Within DFT (LDA), a gallium-on-tin substitution (GaSn) in D019 Ni₃Sn (1 in 6) is found to have an electronic density of states near the Fermi level (within about 0.4 eV) of 0.905 states/eV per atom.
Within r2SCAN+SOC, a silicon-on-germanium substitution (SiGe) in CuGeAsS (R3m) (1 in 13) is found to have an electronic density of states near the Fermi level (within about 0.4 eV) of 0.091 states/eV per atom.
TaCo (Cmcm) was studied in vdW-DF2, where its electronic density of states near the Fermi level (within about 0.4 eV) equals 1.125 states/eV per atom.
Within r2SCAN+rVV10, a neutral nitrogen vacancy defect (VN) in Ca₃FeN₃ (P6₃/m) (28-atom cell) is found to have an electronic density of states near the Fermi level (within about 0.4 eV) of 0.239 states/eV per atom, a spin polarisation of the electronic states near the Fermi level of 18.74 %, a net spin magnetic moment per cell of 0.766 μB and a largest single-site spin moment (m_max) of 2.548 μB.